Task: estimate the transition-state theory on r2SCAN+rVV10 result for tricarbonyl(trimethylenemethane)ruthenium adsorbed on a full inhibitor layer of 1-octanethiol (bound by OctSH → C8H17S* + ½ H2; 6.1 per nm²), less one molecule per cell, on pristine Cu(111) (A = 1.48 nm² per cell) (remark: not checked against measurements; with estimated vibrations).
Answer: Arrhenius activation energy of molecular desorption (250 °C) 0.47 eV, log10 of the prefactor of molecular desorption in s⁻¹ (250 °C) 17.6, log10 of the rate constant of molecular desorption in s⁻¹ (150 °C) 11.9 and log10 of the rate constant of molecular desorption in s⁻¹ (250 °C) 13.0

Q: What does B2GP-PLYP-D3(BJ)//ωB97X-D3(BJ) give for the gas-phase dissociative electron attachment e⁻ + MoO2Br2 → MoOBr2 + O⁻ (remark: not checked against measurements)?
A: The thermochemical threshold energy at 0 K is 5.04 eV.

Q: What does a collision-limit estimate on r2SCAN-D4//PBE0-D3(BJ) give for the gas-phase reaction SiF3(dmae) → SiF3 + dmae (dmae: 2-dimethylaminoethoxo) (remark: not checked against measurements)?
A: The log10 of an upper bound on the high-pressure rate constant in s⁻¹ (200 °C) is -33.1, the log10 of an upper bound on the high-pressure rate constant in s⁻¹ (300 °C) is -23.7 and the log10 of an upper bound on the high-pressure rate constant in s⁻¹ (400 °C) is -17.1.

Task: estimate the HSE06 on r2SCAN geometries result for an O atom (bonded to 1 In, 1 Ga and 1 Zn; 3.90 Å from the defect) at interstitial H (charge -1; as H on metal; nearest metals In at 1.8 Å, Ga at 2.1 Å, Ga at 2.6 Å, Ga at 2.8 Å and Ga at 2.8 Å) in InGaZnO₄ quenched into the amorphous state at 3 K ps⁻¹ (remark: such values missed their lab check; a learned potential made the glass; usually not the lowest form at this charge; includes a lasting rearrangement of the glass).
Answer: quadrupole coupling C_Q of ¹⁷O 4.02 MHz